DFT results

PBE0 predicts that Al3As3InP (#38) (shear strain of +4.5% between the [100] and [001] directions) has a calculated E_gap of 2.39 eV.
DFT (PBEsol) predicts that Mg2NSc (#166) has a B0 of 62 GPa.
MACE-MPA-0 (machine-learned potential) predicts that AlMn6Pt (#200) has a V/N of 12.6 Å³/atom.
BEEF-vdW gives BaHg2 (#15) (using the BaZn2 cell parameters) a density of states N(E) averaged over approximately EF ± 0.4 eV of 0.691 states/eV per atom.
DFT (r2SCAN) predicts that AlC6Si5Zr12 (#189) (using the Nb12AlSi5C6 cell parameters) has a mean nearest-neighbor separation of 2.327 Å and an average distance from the Zr site to its 3 nearest neighbors of 2.227 Å.
rMS-RPBEl gives AlCu6Ge (#123) a density of states N(E) averaged over approximately EF ± 0.2 eV of 0.289 states/eV per atom.
DFT (r2SCAN) predicts that Co4Ge6V (#121) has a formation energy from the elements of -0.06 eV per atom.
DFT (PBEsol) gives Ti2VTe4 (P-1) (+1.6% biaxial strain in the (001) plane) a density of states N(E) averaged over approximately EF ± 0.4 eV of 0.768 states/eV per atom, a maximum local spin moment of 1.872 Bohr magnetons, an E_strain of 3.477 meV atom⁻¹ and a direction-averaged in-plane stress σip (positive for tension) of 1.449 GPa.